First-principles data

With PET-MAD, quasi-harmonic to first order (on a structure that the potential relaxed and DFT didn't), we obtain for ThRuPN (P4/nmm) an orientationally averaged coefficient of linear thermal expansion α at 300 K from a machine-learned interatomic potential of 7.8 ×10⁻⁶ K⁻¹, a mean linear thermal expansion coefficient from 300 to 1000 K predicted by a machine-learning potential of 8.4 ×10⁻⁶ K⁻¹, a mean Grüneisen constant at 300 K using a machine-learned force field of 1.16, an αa(300 K) from a machine-learned interatomic potential of 8.1 ×10⁻⁶ K⁻¹, a linear thermal expansion coefficient along the b axis at 300 K from a machine-learned potential of 8.1 ×10⁻⁶ K⁻¹ and a linear thermal expansion coefficient αc at 300 K calculated with a machine learning interatomic potential of 7.2 ×10⁻⁶ K⁻¹.
Calculations on Sr₃SnTe₄ (Fmm2) with r2SCAN+rVV10 yield a V/N of 36 Å³/atom.
With DFT-r2SCAN, we obtain for KNa₂VO₄ (I4̄2m) an optical permittivity ε_opt of 2.71, a frequency of the lowest-lying optical mode of 123 cm^-1, an ω_max(Γ) with LO–TO splitting of 890 cm^-1 and a 1/ε∞ − 1/ε_0 of 0.225.
With DFT-r2SCAN, we obtain for Tl2Sr2O3 (I213) a crystallographic density Dx of 8.07 g/cm^3, a formation energy with respect to competing phases of 128 meV/atom and a cohesion energy of 4.21 eV atom⁻¹.
Calculations on brenkite (Ca₂(CO₃)F₂) with DFT-r2SCAN yield a calculated energy band gap of 6.0 eV.
With r2SCAN+rVV10, we obtain for orthorhombic tin tungstate a crystallographic density Dx of 7.49 g/cm^3, a formation energy with respect to competing phases of 4 meV/atom and a cohesion energy of 5.94 eV atom⁻¹.
With r2SCAN+rVV10, we obtain for Na3YF6 (Fm-3m) a calculated energy band gap of 6.0 eV.
Calculations on Sb2TeSe2 (P3m1) with HSE06 with spin-orbit coupling yield a uniaxial spin fraction at the CB edge (HSE06) of 50 %, a conduction-band-edge spin splitting calculated with HSE06 of 282 meV, a HSE06+SOC band gap of 0.34 eV, a HSE06 VB-edge uniaxial spin fraction of 50 %, a HSE06 spin splitting at the valence band maximum of 94 meV and a HSE06 Rashba coefficient αR at the CBM of 3.41 eV Å.
Calculations on Na₄Cu₂OTe₂ (I4/mmm) with DFT-r2SCAN yield a magnetization M of 0.0 μ_B/atom.
With anisotropic Eliashberg theory in PBEsol, we obtain for NiRhH2 (R-3m) an anisotropic Eliashberg Tc of 0.3 K.
Calculations on K₃Na₃(NO₂)Br₅ (P1̄) with DFT-r2SCAN yield a magnetization M of 0.0 μ_B/atom.
Calculations on elpasolite Cs₂KAlF₆ (Fm3̄m) with r2SCAN+rVV10 yield a crystallographic density Dx of 4.35 g/cm^3, a formation energy with respect to competing phases of -46 meV/atom and a cohesion energy of 4.67 eV atom⁻¹.
With r2SCAN+rVV10, we obtain for Na₃PO₄ (trisodium phosphate) (Cmcm) a crystallographic density Dx of 2.47 g/cm^3 and a cohesion energy of 4.66 eV atom⁻¹. In experiments on Na3PO4 (P-421c), the cohesive energy is 3550.7 kJ/mol (enthalpy of atomisation at 298.15 K).
With DFT-r2SCAN, we obtain for MoTcZn (P4/mmm) (non-spin-polarized) a formation enthalpy of 0.0 eV atom⁻¹.
With r2SCAN+rVV10, we obtain for BaTaN₂ (P4/nmm) an intraband plasma frequency maximised over crystal directions of 3.61 eV and a ħω_p,max − ħω_p,min of 0.63 eV.
With DFT-r2SCAN, we obtain for PaO (Fm-3m) a formation enthalpy of -2.6 eV atom⁻¹.
Calculations on LiSc₃O₄ (I4/mmm) with DFT-r2SCAN yield a formation enthalpy of -3.2 eV atom⁻¹.
With DFT-PBEsol, we obtain for TaGa₃ (I4/mmm) a calculated energy band gap of 0.0 eV.
With DFT-r2SCAN, we obtain for MgNiPb (Pnma) a V/N of 20 Å³/atom.
With DFT-PBEsol, we obtain for Li2Hg2Al (I4mm) a magnetization M of 0.0 μ_B/atom.
Calculations on 2H-LiNbSe₂ (P6₃/mmc) with DFT-r2SCAN yield a hole effective mass in the heaviest direction of 0.71 m_0, an energy separation to the next band at the valence band maximum of 0.92 eV, a minimum energy separation to the next conduction band for states near the CBM of 0.50 eV and a minimum VB1–VB2 splitting over states near the VBM of 0.53 eV.
With DFT-r2SCAN, we obtain for NaCdP (Pnma) a crystallographic density Dx of 4.41 g/cm^3, a formation energy with respect to competing phases of -96 meV/atom and a cohesion energy of 2.30 eV atom⁻¹.
Calculations on K₃Nb₃O₆(BO₃)₂ (P31m) with DFT-r2SCAN yield a formation enthalpy of -2.7 eV atom⁻¹.
With r2SCAN+rVV10, we obtain for CuGaTe₂ (copper gallium telluride) (P4̄2c) a magnetization M of 0.0 μ_B/atom.